Formula & Space group & Case & Theory & Remark & Result \\
\hline
AgZnGaTe$_{3}$(010) slab & Cm, no. 8 & 6.5 Å thick layer & HSE & - & calculated E$_{g}$ 1.8 eV \\
TaCrAlC & P$\bar{6}$m2, no. 187 & - & r²SCAN & - & DOS near E$_{F}$ (about ±0.4 eV) 0.419 states/eV per atom; electron spin polarization in an energy window around E$_{F}$ 20.09 %; maximum atom-resolved spin moment 1.958 Bohr magnetons \\
skutterudite IrAs$_{3}$ & - & substitutional Ni on the Ir site, 1 out of 8 & HSE & doubtful: it includes the strain energy of another functional's geometry & substitution energy 2.2 eV \\
β-SrCN$_{2}$(10$\bar{1}$0) slab & - & 4.6 Å thick layer & HSE & - & E$_{vac}$ − E$_{VBM}$ 5.0 eV \\
In2Al3P3Sb2 & R3m & Ge substituting for In (next to 1 P and 3 Sb), 1 in 8 & r²SCAN & - & substitution energy 0.9 eV \\
In$_{2}$Ga$_{2}$Se$_{3}$Te & Cm, no. 8 & neutral Te vacancy, relative to the pure elements, supercell of 48 atoms & rev-vdW-DF2 & doubtful: it includes the strain energy of another functional's geometry & defect formation energy 1.8 eV \\
ordered Mg$_{0.5}$Hg$_{0.5}$Se(010) slab & Cm, no. 8 & 4.3 Å thick layer & GGA-PBEsol & - & E$_{vac}$ − E$_{VBM}$ 5.9 eV \\
ZrNbB$_{2}$ & Amm2, no. 38 & neutral Zr vacancy, 28-atom supercell & HSE & - & DOS near E$_{F}$ (about ±0.4 eV) 0.316 states/eV per atom \\
Ti$_{3}$IrRh$_{2}$(110) slab & P4/mmm, no. 123 & 8.2 Å thick layer & HSE & - & calculated E$_{g}$ 0.0 eV \\
Hf$_{3}$CuZn$_{8}$ & Cm, no. 8 & neutral Zn vacancy (site 1 of 4), 36-atom supercell & AM05 & - & DOS near E$_{F}$ (about ±0.4 eV) 0.602 states/eV per atom \\
ZrPd$_{2}$ & I4/mmm, no. 139 & neutral C interstitial, 27-atom supercell & r²SCAN & - & DOS near E$_{F}$ (about ±0.4 eV) 0.464 states/eV per atom \\
EuAl$_{2}$Ge$_{2}$ & P$\bar{3}$m1, no. 164 & neutral Al antisite on the Eu site, 30-atom supercell & GGA-PBEsol & - & DOS near E$_{F}$ (about ±0.4 eV) 1.211 states/eV per atom; electron spin polarization in an energy window around E$_{F}$ 85.23 %; total magnetization of the cell 34.3 Bohr magnetons; maximum atom-resolved spin moment 6.760 Bohr magnetons \\
Cs$_{2}$Al$_{2}$As$_{2}$O$_{9}$ & P$\bar{1}$, no. 2 & substitutional Ge on the As site, 1 out of 4 & HSE03 & - & calculated width of the largest electronic gap close to E$_{F}$ 3.224 eV; calculated energy of the lowest unoccupied state relative to the highest occupied state 2.303 eV; total magnetization of the cell 1 Bohr magnetons; maximum atom-resolved spin moment 0.792 Bohr magnetons \\
Cr4Fe5 & I4/mmm & - & GGA-PBEsol & - & net magnetic moment μ 1.0 μ_B/atom \\
VTaO$_{4}$ & I4$_{1}$md, no. 109 & neutral Ta vacancy, 36-atom supercell & HSE & doubtful & calculated width of the largest electronic gap close to E$_{F}$ 1.967 eV \\
CaMnFeGe$_{2}$ & I$\bar{4}$m2, no. 119 & - & HSE12s & - & net magnetic moment μ 1.3 μ_B/atom \\